Computed values

HSE gives triclinic HAsOI2 (P-1, triclinic) a computed energy band gap of 2.95 eV.